lutetium silver selenide (LuAgSe2) (space group #19)
functional: HSE06@PBE
calculated Eg^dir: 2.196 eV

BiSbTe3 (space group R3m), -1.5% biaxial strain in the (0001) plane
functional: PBE+D3(BJ)
calculated Eg^dir: 0.165 eV